Q: What does r2SCAN give for tetragonal La2Pd3AgAs4 (lanthanum palladium silver arsenide) (P-4m2)?
A: The shear modulus is 32.9 GPa, the Young's modulus is 89.5 GPa, the Poisson ratio is 0.36, the density is 8.27 g/cm³, the hydrostatic bulk modulus is 107 GPa and the universal anisotropy index is 0.23.